Computed values

Compound & Space group & Functional & Formation energy [eV/atom] \\
\hline
Au$_2$BaGeSe$_4$ & P$\bar{4}$2$_1$c & r2SCAN+rVV10 & -0.8 \\
NbAu$_3$Se$_4$ & P$\bar{4}$3m & r2SCAN+rVV10 & -0.3 \\
CsTlTe2 & I-4m2 & r2SCAN+rVV10 & -0.6 \\
ThBiPo & Pnma & r2SCAN+rVV10 & -0.8 \\